First-principles data

Task: estimate the r²SCAN result for RhCuBe2 (P4/mmm).
Answer: energy of formation -0.5 eV/atom